Computed values

Q: What does r²SCAN+rVV10 give for the reaction B-O-H* + InMe3 → B-O-InMe2* + CH4 (next cycle's ligand exchange; following O-H* + BCl3 → O-BCl2* + HCl and then O-BCl2* + H2O → O-BCl(OH)* + HCl and then O-BCl(OH)* + H2O → O-B(OH)2* + HCl; the grafted B is bonded to one O of the surface) on OH-terminated α-cristobalite SiO₂(101) with 4.9 OH nm⁻² as single silanols (1.63 nm² cell) (remark: charges from the smooth valence density)?
A: The effective Bader charge at the TS geometry of the O atom taking part in the reaction is -1.46 e, the effective Bader charge at the TS geometry of the H atom taking part in the reaction is 0.48 e, the effective Bader charge at the TS geometry of the In atom taking part in the reaction is 1.35 e and the effective Bader charge at the TS geometry of the C atom taking part in the reaction is -0.37 e.